Computed values

second intermediate in the aqueous cleavage of the Si-Si bond of SiH(GeH3)(SiH3)-SiH3 (a cluster model of SiGe) by F⁻, 3 further explicit waters, etchant at 1 mol/L, associative path; at this point: with the bond broken and a new group on the center; ωB97M-V/SMD//B3LYP-D4; intrinsic atomic orbital (IAO) charge on the Si center: 0.76 e; leaving-silicon IAO charge: -0.29 e; WBI of the newly formed Si–F bond: 0.52
SiOCH, modeled as methylated amorphous SiO2 with 2.8 Si-CH3 and 1.4 OH per nm², MoOF4 adsorbed, cell footprint 1.45 nm²; HSE06-D3(BJ)//r²SCAN+rVV10 (remark: not checked against measurements; one patch of a glass that a learned potential made; the slab may have a lower form); ΔE_ads for the molecularly adsorbed state (negative = stable): -0.87 eV